Computed values

At the HSE level, tetragonal La₂NBi(100) (space group P4/nmm) (d_slab = 4.8 Å) shows a calculated lowest direct bandgap of 1.112 eV.

According to BEEF-vdW, KCNSe (space group P21/c) has a calculated lowest direct bandgap of 3.685 eV.